When the gas-phase dissociative ionization e⁻ + C3F8 → C2F5⁺ + CF3 + 2 e⁻ (parent molecule: octafluoropropane) is calculated with r²SCAN-D4//ωB97X-D3(BJ), the reaction threshold energy from thermochemistry at 0 K is 12.90 eV.
We ran DD-PBE0 on HSE06 geometries on the V_Zn–V_Zn pair in InGaZnO4 (P2/m) (Ga and Zn ordered in rows, charge -1, spin 1/2, about C1 symmetry, nucleus: In with 6 O at 2.08 to 2.27 Å, 4.67 Å from the atom with the most spin) and found that its indium-115 quadrupole coupling constant eQV_zz/h is 242 MHz and its spin density integrated over the atom's Voronoi cell is 0.000 electrons.